Calculated properties

According to r2SCAN, the Mössbauer signal from 193Ir nuclei in IrLi (P$\bar{6}$m2, No. 187) has a chemical isomer shift of Ir relative to iridium metal of 1.31 mm/s.